Computed values

Within RPBE//rev-vdW-DF2, Mo(PF)F* → MoF* + PF* on Mo(110) is found to have an activation barrier from the adsorbed reactant of 0.70 eV.
Within transition-state theory on HSE06-D3(BJ)//r2SCAN+rVV10, the reaction [CHO2]* + Hf(NMe2)4 → NMe2* + [CHO2]Hf(NMe2)3 (Hf(NMe2)4 = tetrakis(dimethylamido)hafnium) at a full inhibitor layer of HCOOH (bound by HCOOH + OH* → CHO2* + H2O; 4.1 per nm²), less one molecule per cell, on amorphous SiO<sub>2</sub> with 4.1 OH/nm² (surface cell area 1.45 nm², p = 10 Pa) (remark: not checked against measurements; a higher saddle may lie on the way; one patch of a glass that a learned potential made; the slab has a lower form; with estimated vibrations) is found to have a log10 of the rate constant of the reaction from the adsorbed state in s⁻¹ (250 °C) of 2.6.